Calculated properties

[r2SCAN meta-GGA] monoclinic SrCaBi2B2S8 (Cm, No. 8) (remark: doubtful: the cell and its end members may not have kept one structure): formation energy referenced to the C2/m phases of SrBiBS4 and CaBiBS4 = 6.084 meV atom⁻¹